First-principles data

Ba2ZrNbO6 in Fm-3m was studied in r2SCAN+SOC, where its near-Fermi-level density of states (DOS, window half-width ≈ 0.2 eV) equals 0.221 states/eV per atom.
Within DFT (r2SCAN), Sc2SiTe in R-3m (biaxially strained by +1% in the (10-10) plane) is found to have a near-Fermi-level density of states (DOS, window half-width ≈ 0.2 eV) of 0.156 states/eV per atom, a Fermi velocity averaged over the Fermi surface of 5.535 10⁵ m/s, a strain-induced change in total energy of 1.875 meV/atom and a half-trace of the in-plane stress tensor (compression negative) of 1.313 GPa.